DFT results

crystal	symmetry	system	theory	remark	result
trigonal In3GaTeSe3	P3m1, #156	-	PET-OMat-S+D3(BJ) (machine-learned potential)	-	minimum optical phonon frequency ω_min at the Γ point (imaginary modes negative) 17.62 1/cm
trigonal ordered Mg0.25Zn0.75Se	P3m1, #156	-	SevenNet-0 (machine-learned potential)	-	minimum optical phonon frequency ω_min at the Γ point (imaginary modes negative) 40.40 1/cm
tetragonal SnBi	I-4m2, #119	(100)-plane biaxial strain: +3.6%, cell clamped out of plane	PBE	-	minimum optical phonon frequency ω_min at the Γ point (imaginary modes negative) 36.25 1/cm
NbP	P-6m2	on the lattice of MoP	PBEsol	-	minimum optical phonon frequency ω_min at the Γ point (imaginary modes negative) 426.3 1/cm
cadmoselite (CdSe)	-	+0.8% isotropic strain within the (0001) plane	PET-MAD-S 1.6 (machine-learned potential)	-	minimum optical phonon frequency ω_min at the Γ point (imaginary modes negative) 38.17 1/cm
tetragonal TaGa	P4/mmm, #123	-	PBEsol	-	minimum optical phonon frequency ω_min at the Γ point (imaginary modes negative) 127.1 1/cm
MoS2	-	sheet, +0.8% uniaxial strain in its plane, at right angles to a shortest lattice vector	PBEsol	-	minimum optical phonon frequency ω_min at the Γ point (imaginary modes negative) 284.7 1/cm
trigonal PtCuAl2	P-3m1, #164	-	PBE	-	minimum optical phonon frequency ω_min at the Γ point (imaginary modes negative) 123.4 1/cm
2H-WSSe	P63mc	+2% biaxial strain in the (0001) plane	PBE+D3(BJ)	-	minimum optical phonon frequency ω_min at the Γ point (imaginary modes negative) 26.65 1/cm; direction-averaged optical dielectric constant 12.66; polarization-averaged long-wavelength refractive index 3.558
Zn5S2SeTe2	I-4m2	-	PET-OMAD-S (machine-learned potential)	-	minimum optical phonon frequency ω_min at the Γ point (imaginary modes negative) 45.74 1/cm
cubic AgCdSb	F-43m, #216	-	LDA	-	minimum optical phonon frequency ω_min at the Γ point (imaginary modes negative) 96.33 1/cm
YGa2N3	P-3m1	on the lattice of YSc2N3	PET-MAD-S 1.6+D3(BJ) (machine-learned potential)	-	minimum optical phonon frequency ω_min at the Γ point (imaginary modes negative) -240.3 1/cm
tetragonal BaCaTi2O6	I-42m, #121	-	MACE-MPA-0 (machine-learned potential)	-	minimum optical phonon frequency ω_min at the Γ point (imaginary modes negative) -147.9 1/cm
orthorhombic InGa2AuSb4	Pmm2, #25	-	PET-OMat-S (machine-learned potential)	-	minimum optical phonon frequency ω_min at the Γ point (imaginary modes negative) 26.60 1/cm
hexagonal ordered Mg0.5Zn0.5O	P-6m2, #187	ε_[0001] = +0.8%, uniaxial	PBEsol	-	minimum optical phonon frequency ω_min at the Γ point (imaginary modes negative) 196.4 1/cm; direction-averaged optical dielectric constant 3.929; polarization-averaged long-wavelength refractive index 1.982
orthorhombic Fe6CoNi	Amm2, #38	-	PET-OMat-S (machine-learned potential)	-	minimum optical phonon frequency ω_min at the Γ point (imaginary modes negative) 142.7 1/cm
tetragonal ThTc2Si2	I4/mmm, #139	-0.8% isotropic strain within the (001) plane	PBEsol	-	minimum optical phonon frequency ω_min at the Γ point (imaginary modes negative) 98.14 1/cm
tetragonal BiOI	-	+1.6% isotropic strain within the (001) plane	PBE+D3(BJ)	-	minimum optical phonon frequency ω_min at the Γ point (imaginary modes negative) 42.00 1/cm; direction-averaged optical dielectric constant 8.106; polarization-averaged long-wavelength refractive index 2.847
monoclinic FeCoB2	P2_1/m, #11	-	PET-OMat-S (machine-learned potential)	-	minimum optical phonon frequency ω_min at the Γ point (imaginary modes negative) 191.4 1/cm
hexagonal ZnSc2PbO6	P-6m2, #187	-	SevenNet-l3i5 (machine-learned potential)	-	minimum optical phonon frequency ω_min at the Γ point (imaginary modes negative) -90.79 1/cm
SnTe2	Fd-3m	-	PBE	-	minimum optical phonon frequency ω_min at the Γ point (imaginary modes negative) 19.64 1/cm
trigonal SnSi5	P3m1, #156	+1.2% isotropic strain within the (0001) plane	LDA	-	minimum optical phonon frequency ω_min at the Γ point (imaginary modes negative) 69.54 1/cm
trigonal NiCuIn	P3m1, #156	-	MACE-MPA-0 (machine-learned potential)	-	minimum optical phonon frequency ω_min at the Γ point (imaginary modes negative) 50.81 1/cm
orthorhombic PtPd2Co3Si3	Amm2, #38	-	MACE-MPA-0 (machine-learned potential)	-	minimum optical phonon frequency ω_min at the Γ point (imaginary modes negative) 74.39 1/cm
orthorhombic ordered Ge0.25Si0.75O2	Immm, #71	at 8 GPa	MACE-MPA-0 (machine-learned potential)	-	minimum optical phonon frequency ω_min at the Γ point (imaginary modes negative) 208.2 1/cm
hexagonal AlB5N3P3	P-6m2, #187	-	GFN1-xTB (tight binding)	doubtful: it relaxed to a cell whose proportions differ from the given one's by over 8%	minimum optical phonon frequency ω_min at the Γ point (imaginary modes negative) -360.8 1/cm
tetragonal ordered TlCl0.8I0.2	P4/mmm, #123	-	PET-OMAD-S (machine-learned potential)	-	minimum optical phonon frequency ω_min at the Γ point (imaginary modes negative) -36.71 1/cm
2H-GaS	-	-1.5% isotropic strain within the (0001) plane	PBE+D3	-	minimum optical phonon frequency ω_min at the Γ point (imaginary modes negative) 21.63 1/cm
rhombohedral ordered Si0.5Ge0.5	R3m, #160	+0.5% isotropic strain within the (0001) plane	Tersoff (force field)	-	minimum optical phonon frequency ω_min at the Γ point (imaginary modes negative) 170.4 1/cm
tetragonal ordered AlSb0.5As0.5	P-4m2, #115	-	LDA	-	minimum optical phonon frequency ω_min at the Γ point (imaginary modes negative) 75.78 1/cm
orthorhombic CdHg2Se3	Imm2, #44	-	Stillinger-Weber (force field)	-	minimum optical phonon frequency ω_min at the Γ point (imaginary modes negative) 58.39 1/cm
cubic MgSc2Al	Fm-3m, #225	-	PW91	-	minimum optical phonon frequency ω_min at the Γ point (imaginary modes negative) 206.8 1/cm